Calculated properties

crystal & space group & theory & density [g/cm³] & energy above competing phases [meV/atom] & cohesive energy [eV/atom] \\
\hline
monoclinic W2Rb3O8 & P2/c & r²SCAN & 4.98 & 102 & 5.33 \\